First-principles data

compound & space group & system & functional & remark & result & measured \\
\hline
trigonal Pd$_{2}$AuSn$_{2}$ intermetallic & #156 & (11$\bar{2}$0) face, d$_{slab}$ = 6.7 Å & WC & - & calculated E$_{gap}$ 0.00 eV & - \\
orthorhombic hafnium zirconium titanium nitride (HfZrTiN$_{3}$) & #44 & (0 1 0) face, d$_{slab}$ = 6.7 Å & DFT (PBE) & - & work function φ 2.44 eV & - \\
cubic cobalt chromium silicide (Co$_{2}$CrSi) & #225 & (1 1 0) face, d$_{slab}$ = 4.0 Å & DFT (PBE) & - & γ$_{surf}$ 2.15 J/m2 & - \\
SnTeSe & - & 2D form & DFT (PBE) & - & calculated E$_{gap}$ 0.19 eV & - \\
tungstenite (tungsten(IV) sulfide) & #194 & substitutional arsenic impurity at the sulfur site, (0001)-oriented, in-plane biaxial strain of +2.4%, 1 of 16 sites doped & r2SCAN+rVV10 & doubtful: it includes the strain energy of another functional's geometry & energy of substitution 2.11 eV & - \\
tungsten molybdenum sulfide (WMoS$_{4}$) & - & 2D form & DFT-LDA & - & IP 6.09 eV & - \\
MgZn2O3 & P63mc & neutral Zn vacancy (site 1 of 2), 36-atom cell & DFT (r2SCAN) & - & net spin magnetisation per cell 1.953 μB; highest spin magnetic moment among all atomic sites 0.352 μB & - \\
monoclinic hafnium titanium silicide (HfTiSi$_{2}$) & #11 & (0 1 0) face, d$_{slab}$ = 7.4 Å & DFT (PBEsol) & doubtful: it includes the strain energy of another functional's geometry & γ$_{surf}$ 2.10 J/m2 & - \\
rhombohedral Li$_{5}$NCl$_{2}$(11$\bar{2}$0) surface & #166 & d$_{slab}$ = 9.0 Å & r2SCAN+D3(BJ) & - & γ$_{surf}$ 0.73 J/m2 & - \\
monoclinic Bi$_{3}$SbSe$_{3}$Te$_{3}$ & #6 & 2D form, layer number N = 1 & DFT-LDA & - & IP 5.48 eV & - \\
tetragonal gold(1 0 0) surface & #139 & d$_{slab}$ = 11.9 Å & EAM (force field) & - & γ$_{surf}$ 1.50 J/m2 & Au (Fm-3m): mean surface energy = 1.39 J/m² (at the melting point) \\
monoclinic platinum palladium selenide (PtPdSe$_{4}$) & #10 & neutral palladium antisite on the selenium site (next to 2 Pd and 1 Pt), supercell size: 24 atoms, reference: pure elements & optB88-vdW & doubtful: it includes the strain energy of another functional's geometry & formation energy 0.76 eV & - \\
hexagonal tantalum niobium nitride (TaNb$_{4}$N$_{5}$) & #187 & - & DFT (r2SCAN) & - & mean density of states in a window of roughly ±0.4 eV centred on E$_{F}$ 0.089 states/eV per atom & - \\
monoclinic Bi$_{3}$SbTe$_{6}$ & #8 & - & PBE+D3(BJ) & - & calculated occupied-unoccupied gap 0.168 eV & - \\
hexagonal niobium molybdenum selenide (NbMoSe$_{4}$) & #187 & substitutional indium impurity at the molybdenum site, site fraction 1/4 & GFN1-xTB (tight binding) & doubtful: it relaxed to a cell whose proportions differ from the given one's by over 8% & mean density of states in a window of roughly ±0.4 eV centred on E$_{F}$ 0.877 states/eV per atom & - \\
trigonal Nb$_{2}$CoCuSn$_{2}$ intermetallic & #156 & (11$\bar{2}$0) face, d$_{slab}$ = 6.5 Å & DFT (r2SCAN) & doubtful: it includes the strain energy of another functional's geometry & γ$_{surf}$ 1.60 J/m2 & - \\